{"formula": "CoSi2(111) (bare, Si-Co-Si termination)", "case": "surface Si atom (bonded to 3 Co and 3 Si, and to Ta of the adsorbate; level with the adsorbate-free surface's top heavy atom) beside intact adsorbed TaF5, at a coverage of 0.91/nm²", "xc": "r2SCAN+rVV10", "remark": "partly dissociated, with a bond stretched by over 18%", "shortest bond length Si-Co [Å]": 2.24, "longest bond length Si-Co [Å]": 2.26, "shortest bond length Si-Si [Å]": 2.59, "longest bond length Si-Si [Å]": 2.60, "bond length Si-Ta (to the adsorbate) [Å]": 3.11}